{"formula": "melt-quenched amorphous InGaZnO₄ (quench rate 3 K/ps)", "case": "Ga atom (bonded to 5 O; 3.54 Å from the defect) at an O vacancy holding one H (charge -1; as H on metal; the missing O was bonded to 1 Ga and 3 Zn; nearest metals Zn at 2.0 Å, Ga at 2.0 Å, In at 2.1 Å, Zn at 2.8 Å and Ga at 2.9 Å)", "xc": "HSE06 on r²SCAN geometries", "remark": "such values missed their lab check; a learned potential made the glass; metals trap two of the electrons, and in HSE06 such forms are almost never as stable as charge +1", "⁷¹Ga quadrupole coupling C_Q (eQV_zz/h) [MHz]": -11.4}